First-principles data

Calculations on Ca2 N1 Sb1 Zn1 in #11 (biaxially strained by -1% in the (100) plane) with PET-OMAD-S (machine-learned potential) yield an elastic strain energy of 1.400 meV/atom and a mean in-plane stress σ_∥ (positive = tensile) of -1.062 GPa. Calculations on dipotassium trisulfide (K₂S₃) in #36 (+2.4% strain applied along the [100] axis) with SevenNet-0+D3(BJ) (machine-learned potential) yield an elastic strain energy of 0.592 meV/atom and a stress along the uniaxial loading direction (positive for tension) of 0.319 GPa. With MACE-MPA-0 (machine-learned potential), we obtain for WMn2B4 in Immm (+4.5% biaxial strain in the (010) plane) an elastic strain energy of 56.56 meV/atom and a mean in-plane stress σ_∥ (positive = tensile) of 22.50 GPa. With PET-OMat-S (machine-learned potential), we obtain for C3Si7 in Cm (+0.8% biaxial strain in the (001) plane) an elastic strain energy of 1.310 meV/atom and a mean in-plane stress σ_∥ (positive = tensile) of 1.954 GPa. Calculations on hexagonal lanthanum sesquioxide (applied [11̄00]–[0001] shear of +3%) with PBEsol+D3(BJ) yield an elastic strain energy of 3.213 meV/atom and a shearing stress (τ) of 2.208 GPa. With PET-OMat-S+D3(BJ) (machine-learned potential), we obtain for titanium trisulphide (TiS₃) in #11 (applied [100]–[010] shear of +3.6%) an elastic strain energy of 2.407 meV/atom and a shearing stress (τ) of 1.203 GPa. With BEEF-vdW, we obtain for Ge6 Se5 Te1 in #12 (+1% strain applied along the [010] axis) an elastic strain energy of 0.507 meV/atom and a stress along the uniaxial loading direction (positive for tension) of 0.676 GPa. Calculations on Ge1 N8 Pb1 Si4 in #82 (applied [100]–[001] shear of +3%) with MACE-MPA-0 (machine-learned potential) yield an elastic strain energy of 3.583 meV/atom and a shearing stress (τ) of 3.393 GPa. Calculations on ZnV2Se4 in C2/m (+1.5% biaxial strain in the (001) plane, other dimensions held) with PET-OMAD-S (machine-learned potential) yield an elastic strain energy of 4.159 meV/atom and a mean in-plane stress σ_∥ (positive = tensile) of 2.416 GPa. Calculations on TiVO4 in I-4m2 (-0.75% biaxial strain in the (001) plane) with PET-OMat-S (machine-learned potential) yield an elastic strain energy of 1.076 meV/atom and a mean in-plane stress σ_∥ (positive = tensile) of -1.982 GPa. Calculations on α-cristobalite GeO2 in P41212 (-2% uniaxial strain along [100]) with r²SCAN yield an elastic strain energy of 1.081 meV/atom and a stress along the uniaxial loading direction (positive for tension) of -0.870 GPa. With PET-OMAD-S+D3(BJ) (machine-learned potential), we obtain for α-Zn3P2 in P42/nmc (-3% biaxial strain in the (001) plane, other dimensions held) an elastic strain energy of 18.81 meV/atom and a mean in-plane stress σ_∥ (positive = tensile) of -6.130 GPa.